Si2Ge2H, 2D form, outermost H replaced by F / HSE06@PBE / ionisation energy 7.00 eV
ScInN2, (110) thin film, approximately 9 Å thick, {100} in cubic notation / r2SCAN / ionisation energy 3.86 eV